Crystal	Space group	Theory	Remark	Result
Na4CrSe5	P2/m, monoclinic	a learned potential, which relaxed it where DFT didn't	-	relaxed volume (MLIP only) 23.66 Å³ per atom; ML-potential formation energy at its own relaxed geometry -0.924 eV per atom; ML-predicted energy above hull at the ML-relaxed geometry 80 meV per atom
Pr3OsI3	P21/m, monoclinic	r2SCAN+rVV10	4f moments left out	net magnetization 0.0 μB/atom
Heusler Co2FeGe	Fm-3m	r2SCAN	-	mass density 8.82 g/cm³; E_hull (compound itself excluded from the hull) -23 meV per atom; cohesive energy of the solid 4.70 eV per atom; total density of states (TDOS) at EF 0.15 per eV per atom
CsTi2OTe2	P4/mmm, tetragonal	r2SCAN	-	formation enthalpy -1.7 eV per atom